First-principles data

Calculations on triclinic CsKSb2SSe3 (space group P1, No. 1) ((001) plane strained biaxially by -2.25%, remaining dimensions unchanged) with r²SCAN yield a min. optical phonon freq. at Γ (imag. as negative) of 28.80 cm-1, a relative permittivity εr (electronic contribution, averaged over directions) of 5.322 and an orientationally averaged refractive index in the long-wavelength limit of 2.307.
With PET-MAD-S 1.6 (machine-learned potential), we obtain for tetragonal AgAl2AsTe2 (space group I-4m2, No. 119) (remark: without LO-TO splitting) a highest Γ-point phonon frequency of 363 cm-1.
With r²SCAN, we obtain for tetragonal CaWSe4 (space group I41/a, No. 88) a hole effective mass (harmonic mean over directions) of 1.046 m_0, a Hill shear modulus of 8.68 GPa, an E_Hill of 23.93 GPa, a stiffness matrix element C11 of 60.78 GPa, a stiffness matrix element C12 of 30.24 GPa and a stiffness matrix element C13 of 26.56 GPa.
Calculations on cubic Cu4SnBi (space group F-43m, No. 216) with HISS yield a D(E) averaged from about 0.2 eV below to about 0.2 eV above EF of 0.379 states/eV per atom.